{"formula": "ordered Ga0.5Al0.5N", "sg": "#156", "xc": "DFT-r2SCAN", "BTE-calculated LTC along the a axis at 300 K using r2SCAN [W/mK]": 213.26, "phonon thermal conductivity along b at 300 K from r²SCAN Boltzmann transport calculations [W/mK]": 213.26, "c-axis lattice thermal conductivity at 300 K from the Boltzmann transport equation with r2SCAN [W/mK]": 133.14, "phonon MFP at 50% of cumulative κL at 300 K from the Boltzmann transport equation with r2SCAN [nm]": 528.3, "isotopically pure average lattice thermal conductivity at 300 K (r2SCAN, BTE) [W/mK]": 200.01, "relative weight of four-phonon processes in the scattering of heat-conducting phonons at 300 K (r2SCAN Boltzmann transport) [%]": 2.7}
{"formula": "Ba3Cr2S6", "sg": "#167", "xc": "DFT-r2SCAN", "remark": "without scattering by spins", "BTE-calculated LTC along the a axis at 300 K using r2SCAN [W/mK]": 1.77, "phonon thermal conductivity along b at 300 K from r²SCAN Boltzmann transport calculations [W/mK]": 1.77, "c-axis lattice thermal conductivity at 300 K from the Boltzmann transport equation with r2SCAN [W/mK]": 2.91, "isotopically pure average lattice thermal conductivity at 300 K (r2SCAN, BTE) [W/mK]": 2.16, "κL along the highest-κ direction at 300 K (r2SCAN, BTE) [W/mK]": 2.91}
{"formula": "ilmenite sodium metaantimonate", "xc": "DFT-r2SCAN", "BTE-calculated LTC along the a axis at 300 K using r2SCAN [W/mK]": 12.01, "phonon thermal conductivity along b at 300 K from r²SCAN Boltzmann transport calculations [W/mK]": 12.01, "c-axis lattice thermal conductivity at 300 K from the Boltzmann transport equation with r2SCAN [W/mK]": 3.12, "phonon MFP at 50% of cumulative κL at 300 K from the Boltzmann transport equation with r2SCAN [nm]": 40.8, "isotopically pure average lattice thermal conductivity at 300 K (r2SCAN, BTE) [W/mK]": 9.07, "relative weight of four-phonon processes in the scattering of heat-conducting phonons at 300 K (r2SCAN Boltzmann transport) [%]": 7.1}
{"formula": "SrCaPb", "sg": "#62", "xc": "DFT-r2SCAN", "BTE-calculated LTC along the a axis at 300 K using r2SCAN [W/mK]": 1.33, "phonon thermal conductivity along b at 300 K from r²SCAN Boltzmann transport calculations [W/mK]": 1.54, "c-axis lattice thermal conductivity at 300 K from the Boltzmann transport equation with r2SCAN [W/mK]": 1.34, "phonon MFP at 50% of cumulative κL at 300 K from the Boltzmann transport equation with r2SCAN [nm]": 22.1, "isotopically pure average lattice thermal conductivity at 300 K (r2SCAN, BTE) [W/mK]": 1.41, "relative weight of four-phonon processes in the scattering of heat-conducting phonons at 300 K (r2SCAN Boltzmann transport) [%]": 11.0}
{"formula": "DyMoB4", "sg": "#55", "xc": "DFT-r2SCAN", "BTE-calculated LTC along the a axis at 300 K using r2SCAN [W/mK]": 30.24, "phonon thermal conductivity along b at 300 K from r²SCAN Boltzmann transport calculations [W/mK]": 28.18, "c-axis lattice thermal conductivity at 300 K from the Boltzmann transport equation with r2SCAN [W/mK]": 36.30, "phonon MFP at 50% of cumulative κL at 300 K from the Boltzmann transport equation with r2SCAN [nm]": 259.3, "isotopically pure average lattice thermal conductivity at 300 K (r2SCAN, BTE) [W/mK]": 34.62, "relative weight of four-phonon processes in the scattering of heat-conducting phonons at 300 K (r2SCAN Boltzmann transport) [%]": 1.3}
{"formula": "BiGa2S4", "sg": "P4/nnc", "xc": "DFT-r2SCAN", "BTE-calculated LTC along the a axis at 300 K using r2SCAN [W/mK]": 3.16, "phonon thermal conductivity along b at 300 K from r²SCAN Boltzmann transport calculations [W/mK]": 3.16, "c-axis lattice thermal conductivity at 300 K from the Boltzmann transport equation with r2SCAN [W/mK]": 7.28, "phonon MFP at 50% of cumulative κL at 300 K from the Boltzmann transport equation with r2SCAN [nm]": 58.1, "isotopically pure average lattice thermal conductivity at 300 K (r2SCAN, BTE) [W/mK]": 4.60, "relative weight of four-phonon processes in the scattering of heat-conducting phonons at 300 K (r2SCAN Boltzmann transport) [%]": 8.0}
{"formula": "3R-AgScO2", "xc": "DFT-r2SCAN", "BTE-calculated LTC along the a axis at 300 K using r2SCAN [W/mK]": 21.28, "phonon thermal conductivity along b at 300 K from r²SCAN Boltzmann transport calculations [W/mK]": 21.28, "c-axis lattice thermal conductivity at 300 K from the Boltzmann transport equation with r2SCAN [W/mK]": 29.29, "phonon MFP at 50% of cumulative κL at 300 K from the Boltzmann transport equation with r2SCAN [nm]": 48.1, "isotopically pure average lattice thermal conductivity at 300 K (r2SCAN, BTE) [W/mK]": 24.09, "relative weight of four-phonon processes in the scattering of heat-conducting phonons at 300 K (r2SCAN Boltzmann transport) [%]": 15.9}
{"formula": "SrCdCl4", "sg": "I41/a", "xc": "DFT-r2SCAN", "BTE-calculated LTC along the a axis at 300 K using r2SCAN [W/mK]": 0.79, "phonon thermal conductivity along b at 300 K from r²SCAN Boltzmann transport calculations [W/mK]": 0.79, "c-axis lattice thermal conductivity at 300 K from the Boltzmann transport equation with r2SCAN [W/mK]": 0.69, "phonon MFP at 50% of cumulative κL at 300 K from the Boltzmann transport equation with r2SCAN [nm]": 6.3, "isotopically pure average lattice thermal conductivity at 300 K (r2SCAN, BTE) [W/mK]": 0.76, "relative weight of four-phonon processes in the scattering of heat-conducting phonons at 300 K (r2SCAN Boltzmann transport) [%]": 21.2}